Calculated properties

Task: estimate the LDA result for W₂S₃Te (P3m1, trigonal).
Answer: computed VBM–CBM gap 0.47 eV

Task: estimate the PBEsol result for KScTi2O6 (P4/mmm).
Answer: lowest Γ-point phonon frequency excluding acoustic modes (imaginary reported as negative) -282.6 cm^-1 and mean clamped-ion dielectric constant 7.358